Simulation summary

NaLiPb2S3 in Cm by GAM (remark: doubtful: the cell and its end members may not have kept one structure) => formation energy referenced to the C2/m phases of Na2Pb2S3 and Li2Pb2S3 13.76 meV/atom